PET-MAD-S 1.6 (machine-learned potential) predicts that Al$_{2}$PtRu (P4/mmm) has a lowest optical phonon at the zone centre (negative if imaginary) of 139.1 cm⁻¹.
HSE06+D3(BJ) predicts that In2BiSbS2 (Cm) (-3% uniaxial strain along [010]) has a lowest optical phonon at the zone centre (negative if imaginary) of 45.44 cm⁻¹.